{"compound": "orthorhombic CsAgCl₂", "system": "(001) surface plane, 8.3 Å slab", "method": "r²SCAN", "electron affinity [eV]": 2.35}
{"compound": "ZnVO₃", "space_group": "P1̄", "method": "GGA-PBEsol", "volume [Å³ per atom]": 13.7}
{"compound": "Zr2PdPt3Si4", "space_group": "C222", "method": "r²SCAN", "mean distance from Pd to its 4 nearest neighbours [Å]": 2.421}
{"compound": "Sc₂Zr₂Se₃S₃", "space_group": "Pm", "method": "r²SCAN", "formation energy [eV per atom]": -1.86}